tetragonal ZnO (I4/m), (110) face, film thickness 11.6 Å / DFT-HSE06 / ionization potential (IP): 6.75 eV; vs experiment: ZnO (P63mc): ionisation energy = 7.82 eV (photoemission threshold)
monoclinic Li2PbGeS3Se (Cm), (010) face, film thickness 13.8 Å / HSE03 / ionization potential (IP): 5.52 eV
Y2ScN3 (Immm), (010) surface, 9.5 Å film / DFT-PBEsol / ionization potential (IP): 3.26 eV
tetragonal ordered In0.2Al0.8P0.2Sb0.8 (I-4), (100) face, film thickness 14.4 Å / HSE12 / ionization potential (IP): 5.44 eV
monoclinic Rb2MoO2S2 (C2/c), (001) face, film thickness 8.4 Å / MGGAC / ionization potential (IP): 6.26 eV
orthorhombic SrAu2SnS4 (I222), (010) face, film thickness 11.4 Å / PBEsol+D3 / ionization potential (IP): 5.34 eV
monoclinic BaH4O2Br2 (C2/c), (001) face, film thickness 11.4 Å / r²SCAN-L / ionization potential (IP): 6.44 eV
orthorhombic ordered Si0.5Ge0.5O2 (Cmmm), (010) face, film thickness 9.2 Å / PBEsol+D3(BJ) / ionization potential (IP): 7.58 eV